DFT results

r2SCAN meta-GGA predicts that Ru5NbY2B2 in P4/mbm, no. 127 has a nearest neighbours (Ru–B) of 2.25 Å, a nearest neighbours (Nb–Ru) of 2.70 Å and a nearest neighbours (Y–B) of 2.79 Å.
r2SCAN meta-GGA gives HfNb2Ga2 in P4/mbm (remark: metallic, and in good metals electrons carry most of the heat) a bulk over shear modulus of 1.50, a longitudinal sound speed of 5.62 km/s, a transverse sound speed of 3.33 km/s, a mean sound speed of 3.69 km/s, a Debye temperature of 424 K and a minimum lattice thermal conductivity of 1.0 W/(m K).
r2SCAN meta-GGA gives TiCuBi2O6 in P21/c, no. 14 a bulk over shear modulus of 2.35, a longitudinal sound speed of 4.76 km/s, a transverse sound speed of 2.48 km/s, a mean sound speed of 2.77 km/s, a Debye temperature of 358 K and a minimum lattice thermal conductivity of 1.0 W/(m K).
r2SCAN meta-GGA gives GaIn2Sr6 in Fmmm, no. 69 a reflectance (450 nm) of 44 %, a reflectance (550 nm) of 61 %, a reflectance (633 nm) of 67 % and a reflectance (650 nm) of 68 %.
r2SCAN+rVV10 shifted to the HSE06 gap gives C6H4B2Cl6N2Se in C2/c, no. 15 a refractive index at long wavelengths of 1.94, an electronic permittivity of 3.75, a refractive index at 589 nm of 2.11, a birefringence at long wavelengths of 0.457, a birefringence at 589 nm of 0.697 and an onset of direct absorption at 1 per μm of 2.63 eV.
r2SCAN meta-GGA gives Mg2ScCSb in P4/mmm, no. 123 a mean Bader charge (Sc) of 1.65 e, a mean Bader charge (Mg) of 1.63 e, a mean Bader charge (C) of -2.77 e and a mean Bader charge (Sb) of -2.13 e.
HSE06 hybrid DFT gives C10H19NO6 in P1, no. 1 a calculated least direct gap of 6.79 eV and a calculated band gap with spin-orbit coupling of 6.71 eV.
r2SCAN meta-GGA gives Au3SbS3 in R3c, no. 161 a volume of 22.9 Å³/atom.